Simulation summary

| Crystal | Space group | Case | Theory | Remark | Result |
|---|---|---|---|---|---|
| Zr3S3Se2Te | P3m1 | - | rev-vdW-DF2 | doubtful | DOS within ~0.4 eV of E_F 0.240 states/eV per atom |
| monoclinic iridium platinum germanide (Ir3PtGe4) | Pm, monoclinic | neutral Pt vacancy, 32-atom cell | vdW-DF-C09 | - | DOS within ~0.4 eV of E_F 0.363 states/eV per atom |
| tetragonal Mg-Sc-Ir-Ga compound MgScIr4Ga2 | P4/mmm, tetragonal | - | HSE06 hybrid DFT | - | DOS within ~0.4 eV of E_F 0.145 states/eV per atom; G_H 115.5 GPa; Young's modulus E in the Hill approximation 293.6 GPa; elastic stiffness coefficient c11 376.5 GPa; elastic stiffness coefficient c12 117.6 GPa; elastic stiffness coefficient c13 148.0 GPa |
| hexagonal lanthanum platinum palladium phosphide (La2PtPdP2) | P-6m2, hexagonal | neutral interstitial Ar atom, 24-atom cell | r2SCAN+SOC | - | DOS within ~0.4 eV of E_F 0.295 states/eV per atom |
| monoclinic Mn-Co-In compound MnCo4In3 | C2/m, monoclinic | - | r2SCAN meta-GGA | - | DOS within ~0.4 eV of E_F 0.916 states/eV per atom; spin polarisation near the Fermi level -48.31 %; maximum local spin moment 3.648 μ_B |
| tetragonal Ag-Al compound Ag4Al3 | I4mm, tetragonal | Pb atom occupying an Al lattice site (site 1 of 3), 1 in 15 | HSE06 hybrid DFT | - | DOS within ~0.4 eV of E_F 0.295 states/eV per atom |
| tetragonal Y-Pd-Cu compound Y5PdCu4 | P4/mmm, tetragonal | neutral Pd vacancy, 40-atom cell | DFT-LDA | - | DOS within ~0.4 eV of E_F 0.782 states/eV per atom |
| rhombohedral americium antimonide (AmSb) | R-3m, rhombohedral | - | DFT-LDA | - | DOS within ~0.4 eV of E_F 2.285 states/eV per atom; maximum local spin moment 6.141 μ_B |
| Ta4Cr2C3 | P3m1 | W substituting for Ta (site 4 of 4), 1 in 16 | AM05 | - | DOS within ~0.4 eV of E_F 0.451 states/eV per atom |
| cubic Ir-Al compound Ir7Al | Fm-3m, cubic | - | HSE12 | - | DOS within ~0.4 eV of E_F 0.477 states/eV per atom |
| hexagonal calcium copper arsenide (CaCuAs) | P-6m2, hexagonal | neutral interstitial O atom, 24-atom cell | HSE06 hybrid DFT | - | DOS within ~0.4 eV of E_F 0.182 states/eV per atom |
| orthorhombic La4SbSe3 | Pmmm, orthorhombic | S atom occupying a Se lattice site (site 2 of 2), 1 in 12 | HSE06 hybrid DFT | - | DOS within ~0.4 eV of E_F 0.453 states/eV per atom |